crystal & space group & system & theory & remark & isotropic hyperfine constant a$_{iso}$ of tellurium-125 [MHz] & anisotropic ¹²⁵Te hyperfine constant b (A∥ = a + 2b) [MHz] \\
\hline
diamond cubic Si & No. 227 & Te$_{Si}$-In$_{Si}$ associate, charge 0, spin 1/2, about C3v symmetry, nucleus: Te with 3 Si at 2.60 to 2.61 Å and 1 In at 2.85 Å, part of the defect, 2.6 Å from the atom with the most spin & PBEsol on HSE06 geometries & the cell is far too small for this state; the isotropic part lacks core polarization; in a test radical the isotropic part was over 25% off the all-electron value & -1807 & -16.1 \\